First-principles data

* CaNaRb2F6 [#225], at p = 12 GPa: DFT-PBEsol (remark: without LO-TO splitting) ω_max(Γ) 562 1/cm